3C-SiC, substitutional Zn impurity at the Si site, neutral defect with 2 unpaired electrons | HSE06 (partly with r2SCAN force constants) + T-matrix and Boltzmann transport (remark: the same calculation in r2SCAN missed its lab check; leaves out scattering by the defect's spin or reorientation; may not be converged in the phonon mesh; rough, as it's largely extrapolated to long waves; rough, as its spin state depends on the k-points) | phononic thermal conductivity at 300 K with 1 × 10²¹ defects per cubic centimetre 72.7 W/(m·K)